TaSi2 (#180), Mn diffusing interstitially by optB86b-vdW on r2SCAN geometries -> magnetic moment of Mn at the transition state 0.0 μ_B
Cu (#225), manganese impurity atom on the (111) facet, Mn adatom bound to the {100}-microfaceted (A) step of unreconstructed (557), terrace width 12.4 Å, Mn spacing 7.6 Å along the step by RPBE on rescaled PBEsol geometries -> μ(Mn) 4.2 μ_B
GaN (#186), Mn_Ga at the inversion domain boundary with the IDB* structure on the (10-10) plane, defect charge of -1 by r²SCAN -> m_Mn at the fault-plane nearest site 4.32 μ_B, magnetic moment of Mn far from the fault 4.31 μ_B
Pt (Fm-3m), Mn on Pt's site at the intrinsic stacking fault on (111) by r²SCAN -> m_Mn at the fault-plane nearest site 4.05 μ_B, magnetic moment of Mn far from the fault 4.01 μ_B
Al (#225), Mn-F complex (substitutional Mn and off-center substitutional F on two Al sites), 108-site cell, d_pair = 3.32 Å, site-to-site distance 2.82 Å, 1 host neighbor in common, CN(F–Al) = 3 by r²SCAN -> μ(Mn) 3.37 μ_B, μ(F) 0.00 μ_B
TiC (Fm-3m), interstitial Mn by optB86b-vdW on r2SCAN geometries -> μ(Mn) 0.85 μ_B
TaC (#225), substitutional Mn on the Ta site by RPBE on r2SCAN geometries -> μ(Mn) 3.10 μ_B
ZnO (P63mc), Mn on Zn's site at the I2 stacking fault on (0001), charge 0 by r²SCAN -> m_Mn at the fault-plane nearest site 4.46 μ_B, magnetic moment of Mn far from the fault 4.47 μ_B
Mo (#229), manganese impurity atom on the (110) facet, stepped (5 4 -1) surface without reconstruction, 11.5 Å terraces, steps parallel to [1-11], one first-layer Mo at the terrace center replaced by Mn for every 8.1 Å of step by GGA-PBEsol -> μ(Mn) 2.7 μ_B
WN (#221), substitutional Mn on the W site by optB86b-vdW on r2SCAN geometries -> μ(Mn) 1.35 μ_B
CoSi2 (#225), substitutional Mn on the Si site by optB86b-vdW on r2SCAN geometries -> μ(Mn) 1.80 μ_B
Ta2N (#162), Mn diffusion via vacancies, substitutional on the Ta site, paired with V_Ta by PBEsol on r2SCAN geometries -> magnetic moment of Mn at the transition state 1.17 μ_B